Simulation summary

[r2SCAN] amorphous Ga-Zn oxide (Ga:Zn = 5:1), Ga atom (with a share of the trapped electrons; neighbours O at 1.87, 1.91 and 1.97 Å; nearest metal Ga at 2.40 Å; 1.56 Å from the defect) at an O vacancy holding one H (charge -1; as H on metal; the missing O was bonded to 3 Ga; nearest metals Ga at 1.6 Å, Ga at 1.7 Å, Ga at 2.1 Å, Ga at 3.2 Å and Ga at 3.6 Å) (remark: such values missed their lab check; a learned potential made the glass; metals trap two of the electrons): ⁷¹Ga quadrupole coupling C_Q (eQV_zz/h) = -31.8 MHz, ηQ = 0.72
[LAK on r2SCAN geometries] a-InGaZnO (In:Ga:Zn = 3:1:1), Ga atom (bonded to 4 O and 1 H; to 4 O without the defect; 2.04 Å from the defect) at an O vacancy with one H 2.8 Å away (charge -1; as H on metal; the missing O was bonded to 3 In; the metals nearest to the vacant site are In at 1.6 Å, In at 1.8 Å, In at 2.3 Å, In at 3.2 Å and Ga at 3.6 Å) (remark: such values missed their lab check; a learned potential made the glass; it may ionize in a larger cell; metals trap two of the electrons, and in HSE06 such forms are almost never as stable as charge +1): ⁷¹Ga quadrupole coupling C_Q (eQV_zz/h) = 16.5 MHz
[r2SCAN] amorphous In-Ga-O with In:Ga = 1:2, Ga atom (bonded to 4 O; 3.16 Å from the defect) at interstitial H (charge -1; as a hydroxyl; nearest metals Ga at 2.5 Å, Ga at 2.6 Å, In at 2.8 Å, In at 3.0 Å and In at 3.1 Å) (remark: such values missed their lab check; a learned potential made the glass; metals trap two of the electrons, and in HSE06 such forms are almost never as stable as charge +1; includes a lasting rearrangement of the glass): ⁷¹Ga quadrupole coupling C_Q (eQV_zz/h) = 16.9 MHz, ηQ = 0.29
[HSE06 on r2SCAN geometries] amorphous In-Ga-O with In:Ga = 1:5, Ga atom (bonded to 5 O; 2.82 Å from the defect) at interstitial H (charge -1; as a hydroxyl; nearest metals Ga at 2.2 Å, In at 2.6 Å, Ga at 2.8 Å, Ga at 2.8 Å and Ga at 3.1 Å) (remark: such values missed their lab check; a learned potential made the glass; metals trap two of the electrons, and in HSE06 such forms are almost never as stable as charge +1; includes a lasting rearrangement of the glass): ⁷¹Ga quadrupole coupling C_Q (eQV_zz/h) = 31.5 MHz
[r2SCAN] amorphous In-Ga-Zn oxide (In:Ga:Zn = 1:4:1), Ga atom (bonded to 4 O at 1.81 to 1.85 Å), defect-free, quenched sample 8 (remark: such values missed their lab check; a learned potential made the glass): ⁷¹Ga quadrupole coupling C_Q (eQV_zz/h) = 14.0 MHz, ηQ = 0.57
[LAK on r2SCAN geometries] amorphous Ga2O3 (a-Ga2O3), Ga atom (bonded to 4 O; 2.76 Å from the defect) at an O vacancy (charge 0; the missing O was bonded to 3 Ga; nearest metals Ga at 1.4 Å, Ga at 1.8 Å, Ga at 2.2 Å, Ga at 2.8 Å and Ga at 3.0 Å) (remark: such values missed their lab check; a learned potential made the glass): ⁷¹Ga quadrupole coupling C_Q (eQV_zz/h) = 13.5 MHz
[HSE06 on r2SCAN geometries] amorphous Ga-Zn-O with Ga:Zn = 1:5, Ga atom (bonded to 5 O; to 4 O without the defect; 3.74 Å from the defect) at an O vacancy with one H 2.8 Å away (charge -1; as H on metal; the missing O was bonded to 1 Ga and 2 Zn; the metals nearest to the vacant site are Zn at 1.5 Å, Ga at 1.6 Å, Zn at 1.9 Å, Zn at 3.2 Å and Zn at 3.5 Å) (remark: such values missed their lab check; a learned potential made the glass; metals trap two of the electrons, and in HSE06 such forms are almost never as stable as charge +1; the sign means little, as η is near 1): ⁷¹Ga quadrupole coupling C_Q (eQV_zz/h) = -8.0 MHz
[HSE06 on r2SCAN geometries] a-InGaZnO (In:Ga:Zn = 3:2:1), Ga atom (bonded to 5 O; to 4 O without the defect; 2.49 Å from the defect) at interstitial H (charge -1; as a hydroxyl; nearest metals Ga at 2.3 Å, In at 2.5 Å, Ga at 2.5 Å, In at 2.6 Å and In at 2.9 Å) (remark: such values missed their lab check; a learned potential made the glass; metals trap two of the electrons, and in HSE06 such forms are almost never as stable as charge +1; includes a lasting rearrangement of the glass): ⁷¹Ga quadrupole coupling C_Q (eQV_zz/h) = 27.9 MHz
[LAK on r2SCAN geometries] amorphous In-Ga-O with In:Ga = 2:1, Ga atom (bonded to 4 O; 2.51 Å from the defect) at interstitial H (charge -1; as H on metal; nearest metals Ga at 1.8 Å, In at 1.9 Å, Ga at 2.5 Å, Ga at 2.9 Å and Ga at 3.1 Å) (remark: such values missed their lab check; a learned potential made the glass; usually not the lowest form at this charge): ⁷¹Ga quadrupole coupling C_Q (eQV_zz/h) = -10.4 MHz
[r2SCAN] amorphous InGaZnO4 (cooled at 3 K/ps), Ga atom (bonded to 4 O at 1.82 to 1.88 Å) (the lower in coupling of 2 such), defect-free, quenched sample 6 (remark: such values missed their lab check; a learned potential made the glass; the sign means little, as η is near 1): ⁷¹Ga quadrupole coupling C_Q (eQV_zz/h) = 10.6 MHz, ηQ = 0.94
[HSE06 on r2SCAN geometries] amorphous In-Ga-O with In:Ga = 3:1, Ga atom (bonded to 4 O; 3.72 Å from the defect) at an O vacancy holding one H (charge +1; as H on metal; the missing O was bonded to 3 In and 1 Ga; nearest metals Ga at 1.8 Å, In at 2.2 Å, In at 2.3 Å, In at 2.8 Å and Ga at 3.4 Å) (remark: such values missed their lab check; a learned potential made the glass; the sign means little, as η is near 1): ⁷¹Ga quadrupole coupling C_Q (eQV_zz/h) = 20.2 MHz
[HSE06 on r2SCAN geometries] amorphous Ga-Zn-O with Ga:Zn = 2:1, Ga atom (bonded to 4 O; 3.12 Å from the defect) at interstitial H (charge -1; as a hydroxyl; nearest metals Ga at 2.4 Å, Ga at 2.6 Å, Ga at 2.9 Å, Zn at 3.0 Å and Ga at 3.1 Å) (remark: such values missed their lab check; a learned potential made the glass; metals trap two of the electrons; the sign means little, as η is near 1): ⁷¹Ga quadrupole coupling C_Q (eQV_zz/h) = 16.5 MHz
[HSE06 on r2SCAN geometries] a-InGaZnO (In:Ga:Zn = 1:2:1), Ga atom (bonded to 4 O at 1.82 to 1.92 Å), defect-free, quenched sample 5 (remark: such values missed their lab check; a learned potential made the glass): ⁷¹Ga quadrupole coupling C_Q (eQV_zz/h) = 23.2 MHz
[LAK on r2SCAN geometries] amorphous Ga-Zn-O with Ga:Zn = 1:1, Ga atom (bonded to 4 O; 3.56 Å from the defect) at an O vacancy holding one H (charge -1; as H on metal; the missing O was bonded to 2 Ga and 1 Zn; nearest metals Ga at 1.7 Å, Ga at 2.0 Å, Zn at 2.2 Å, Ga at 3.6 Å and Ga at 3.6 Å) (remark: such values missed their lab check; a learned potential made the glass; metals trap two of the electrons): ⁷¹Ga quadrupole coupling C_Q (eQV_zz/h) = -11.7 MHz
[r2SCAN] a-InGaZnO (In:Ga:Zn = 2:3:1), Ga atom (bonded to 4 O; 3.10 Å from the defect) at interstitial H (charge +1; as a hydroxyl; nearest metals Ga at 2.5 Å, In at 2.7 Å, In at 2.9 Å, Zn at 3.1 Å and Ga at 3.1 Å) (remark: such values missed their lab check; a learned potential made the glass): ⁷¹Ga quadrupole coupling C_Q (eQV_zz/h) = -10.3 MHz, ηQ = 0.63
[r2SCAN] amorphous Ga-Zn-O with Ga:Zn = 1:2, Ga atom (bonded to 5 O; 2.73 Å from the defect) at interstitial H (charge +1; as a hydroxyl; nearest metals Ga at 2.4 Å, Zn at 2.5 Å, Zn at 2.5 Å, Zn at 2.7 Å and Zn at 2.7 Å) (remark: such values missed their lab check; a learned potential made the glass; includes a lasting rearrangement of the glass): ⁷¹Ga quadrupole coupling C_Q (eQV_zz/h) = 16.9 MHz, ηQ = 0.85
[LAK on r2SCAN geometries] amorphous In-Ga-O with In:Ga = 1:1, Ga atom (bonded to 4 O; 2.87 Å from the defect) at an O vacancy (charge +2; the missing O was bonded to 3 Ga; nearest metals Ga at 2.2 Å, Ga at 2.2 Å, Ga at 2.8 Å, Ga at 2.9 Å and Ga at 3.5 Å) (remark: such values missed their lab check; a learned potential made the glass): ⁷¹Ga quadrupole coupling C_Q (eQV_zz/h) = 7.7 MHz